First-principles data

## HfSeS in P3m1, (1+1) SL
PET-OMAD-S+D3(BJ) (machine-learned potential) results
volume per atom: 21.4 Å3/atom

## CsRb2InCl4 in P2/m
DFT-HSE06 results
calculated band-gap energy: 4.40 eV

## MnIn2 in P4/mmm
HSE03 results
density of electronic states g(E) within roughly 0.4 eV on either side of the Fermi level: 0.401 states/eV per atom
spin polarization around the Fermi energy: -15.26 %
maximum zone-centre phonon frequency ω_max of the modelled cell: 205.7 cm⁻¹
largest atomic spin magnetic moment: 4.227 μ_B

## Zr2As2TeSe in Imm2
MS-B86bl results
volume per atom: 21.7 Å3/atom

## MoNi6In in P4/mmm
DFT-r2SCAN results
density of electronic states g(E) within roughly 0.2 eV on either side of the Fermi level: 0.844 states/eV per atom

## HfOsIrAl in F-43m
DFT-HSE06 results
calculated direct gap Eg,dir: 1.112 eV

## InGaAl2Sb3As in Cm
BEEF-vdW results
volume per atom: 30.2 Å3/atom

## Ti4Ni3PtGe4 in P-43m
MS2 results
remark: doubtful: it includes the strain energy of another functional's geometry
mixing enthalpy with respect to F-43m TiPtGe and F-43m TiNiGe: 20.49 meV per atom